DFT results

Nb2VMo5 (I4/mmm)
functional: LDA
density of electronic states g(E) within roughly 0.4 eV on either side of the Fermi level: 0.622 states/eV per atom

Ge6C (R3m), neutral V(C) (site 1 of 2), 42-atom cell, C-rich
functional: SevenNet-l3i5 (machine-learned potential)
energy of formation: -2.5 eV